Formula, Symmetry, Method, Remark, Excess enthalpy over a mechanical mixture of I4/mmm Ca2Cu2CoO2S2 and I4/mmm Ca2Ag2CoO2S2 [meV/atom]
Ca4CuAg3Co2O4S4, C222, PBEsol, doubtful: the cell and its end members may not have kept one structure, 15.57